With PW91, we obtain for Cu substituting for Ir in PdCoIr2Si8 [Cmmm] (1 in 4) (remark: doubtful: it includes the strain energy of another functional's geometry) an energy of substitution of 2.09 eV.
With r²SCAN, we obtain for substitutional niobium on the titanium site in TiTaC (titanium tantalum carbide) [Imma] (1 in 8) an energy of substitution of 0.29 eV.
Calculations on substitutional gallium on the tin site in SnPtS₃Se [Pm] (1 in 4) with r²SCAN+rVV10 (remark: doubtful: it includes the strain energy of another functional's geometry) yield an energy of substitution of 0.47 eV.
With MACE-MPA-0 (machine-learned potential), we obtain for substitutional gallium on the antimony site in Hf₃Sb (hafnium antimonide) [P6₃/mmc] (1 in 6) an energy of substitution of 0.09 eV.
With optB88-vdW, we obtain for C substituting for B in ScRh3B [R-3m] (1 in 7) (remark: doubtful: it includes the strain energy of another functional's geometry) an energy of substitution of 0.96 eV.
With SevenNet-l3i5 (machine-learned potential), we obtain for substitutional germanium on the arsenic site (site 5 of 5) in Ga₂Al₄PAs₅ [P3m1] (1 in 15) an energy of substitution of 1.40 eV.
Calculations on substitutional mercury on the silver site in rock-salt silver bromide (1 in 16) with PBE+D3(BJ) (remark: doubtful: it includes the strain energy of another functional's geometry) yield an energy of substitution of 0.30 eV.
Calculations on substitutional phosphorus on the arsenic site (3-fold site) in ReFeAs (rhenium iron arsenide) [P6̄2m] (1 in 9) with PBE yield an energy of substitution of -1.56 eV.